freestanding (001)-oriented Hf0.5Zr0.5O2 thin film 6 cation layers thick, cut from the ferroelectric orthorhombic Pca2_1 phase, polar along c, Hf and Zr alternating plane by plane, 1×2 supercell, 2 OH⁻ added to the positive end and 2 H⁺ added to the negative end of the polarization, 1 Ba replacing Hf and 1 missing O per 53 Å² cell, dopants placed in the outermost cation layer at the negative end; r2SCAN+rVV10 (remark: this method missed its lab check; includes a rearrangement of a face with the dopants in the middle); Ba segregation energy, middle-of-film reference, negative if energetically favored -2.644 eV per Ba